{"compound": "direct dissociation of SiC* to adsorbed C and adsorbed Si over Ru(10-15)", "method": "harmonic transition-state theory on optB88-vdW//rev-vdW-DF2", "remark": "the same calculation in rev-vdW-DF2 missed its lab check on barriers", "base-10 logarithm of the forward reaction rate constant in s⁻¹ at 200 °C": 11.3, "base-10 logarithm of the forward reaction rate constant in s⁻¹ at 300 °C": 11.6, "base-10 logarithm of the forward reaction rate constant in s⁻¹ at 400 °C": 11.8, "log10(k_rev/s⁻¹) at 300 °C, per site at unit coverages": 3.5}
{"compound": "gas-phase reaction AlCl2(NHEt) → AlHCl2 + HN=CHMe", "method": "PBE0-D3(BJ)", "absolute value of the TS imaginary frequency [cm-1]": 557, "breaking C-H bond length in the transition state [Å]": 1.763, "breaking Al-N bond length in the transition state [Å]": 1.909, "r‡(Al···H), forming [Å]": 1.682}
{"compound": "the gas-phase abstraction SiCl(CH3)3 + SiH3 → Si(CH3)3 + SiH3Cl", "method": "transition-state theory with Eckart tunneling on ωB97M-V//ωB97X-D3(BJ)", "high-pressure-limit log₁₀(reaction efficiency per collision) at 100 °C": -17.6, "high-pressure-limit log₁₀(reaction efficiency per collision) at 200 °C": -14.8, "high-pressure-limit log₁₀(reaction efficiency per collision) at 300 °C": -12.9, "high-pressure-limit log₁₀(reaction efficiency per collision) at 400 °C": -11.6}
{"compound": "1,3-dimethylimidazol-2-ylidene adsorbed on bare Co(0001)", "system": "coverage 1.19 per nm², intact", "method": "r²SCAN+rVV10", "slab deformation energy [eV]": 0.30, "distortion energy of the adsorbate, E_dist,ads [eV]": 0.14, "interaction energy between the deformed adsorbate and the deformed surface [eV]": -2.57, "nonlocal correlation contribution to the adsorption energy (dispersion) [eV]": -0.53}